formula, theory, reaction enthalpy ΔHr (298 K) [kJ mol⁻¹]
protolytic elimination of H2 from GeH(OCH3)3 + CH3OH to form Ge(OCH3)4 in the gas phase, PBE0-D3(BJ)//ωB97X-D3(BJ), -31.2